Relaxed structures from a DFT study of these cases:
- cleavage on the (110) plane of TiAl (P4/mmm); L10 structure
- the (110) surface of TiAl (P4/mmm); L10 structure, cut between atomic planes 1.41 Å apart, with Al outermost on one side and Ti on the other

They can include metastable forms, forms that only their symmetry keeps from distorting, and reference structures, such as a clean host or a free molecule. Many lattices were held, and may come from another functional. Learned potentials proposed many of the starting structures, and made any amorphous part.

A slab (6 Al and 6 Ti atoms), relaxed in r2SCAN with the first 4 atoms held:
12
Lattice="2.8109 0 0 0 4.062 0 0 0 28" pbc="T T F"
Ti 0 0 11.872
Al 1.405 2.031 13.277
Ti 0 0 14.683
Al 1.405 2.031 16.088
Ti 0 0 6.392
Al 1.405 2.031 7.658
Ti 0 0 9.07
Al 1.405 2.031 10.479
Ti 0 0 17.479
Al 1.405 2.031 18.896
Ti 0 0 20.32
Al 1.405 2.031 21.611

A slab (6 Al and 6 Ti atoms, net moment 2 μB), relaxed in r2SCAN with the first 4 atoms held:
12
Lattice="2.8109 0 0 0 4.062 0 0 0 28" pbc="T T F"
Ti 0.001 0 11.872
Al 1.407 2.031 13.277
Ti 0.001 0 14.683
Al 1.407 2.031 16.088
Ti 0.001 0 6.371
Al 1.407 2.031 7.653
Ti 0.001 0 9.058
Al 1.407 2.031 10.468
Ti 0.001 0 17.489
Al 1.407 2.031 18.913
Ti 0.001 0 20.332
Al 1.407 2.031 21.622

A slab (12 Al and 12 Ti atoms, net moment 4.5 μB), relaxed in r2SCAN with the first 8 atoms held:
24
Lattice="2.8109 0 0 0 8.1241 0 0 0 28" pbc="T T F"
Ti 0 0 11.872
Ti 0 4.062 11.872
Al 1.405 2.031 13.277
Al 1.405 6.093 13.277
Ti 0 0 14.683
Ti 0 4.062 14.683
Al 1.405 2.031 16.088
Al 1.405 6.093 16.088
Ti 0 0 6.371
Ti 0 4.062 6.371
Al 1.405 2.031 7.654
Al 1.405 6.093 7.654
Ti 0 0 9.059
Ti 0 4.062 9.059
Al 1.405 2.031 10.47
Al 1.405 6.093 10.47
Ti 0 0 17.488
Ti 0 4.062 17.488
Al 1.405 2.031 18.91
Al 1.405 6.093 18.91
Ti 0 0 20.331
Ti 0 4.062 20.331
Al 1.405 2.031 21.62
Al 1.405 6.093 21.62

A slab (12 Al and 12 Ti atoms), relaxed in r2SCAN with the first 6 atoms held:
24
Lattice="2.8109 0 0 0 8.1241 0 0 0 29.4" pbc="T T F"
Ti 0 0 13.277
Ti 0 4.062 13.277
Al 1.405 2.031 14.683
Al 1.405 6.093 14.683
Ti 0 0 16.088
Ti 0 4.062 16.088
Al 1.405 2.031 6.377
Ti 0 0.011 7.713
Ti 0 4.052 7.713
Al 1.405 6.093 9.045
Al 1.405 2.031 9.075
Ti 0 4.067 10.485
Ti 0 8.12 10.485
Al 1.405 2.031 11.885
Al 1.405 6.093 11.878
Al 1.405 2.031 17.488
Al 1.405 6.093 17.48
Ti 0 0.004 18.88
Ti 0 4.058 18.88
Al 1.405 2.031 20.32
Al 1.405 6.093 20.291
Ti 0 4.073 21.653
Ti 0 8.114 21.653
Al 1.405 6.093 22.988
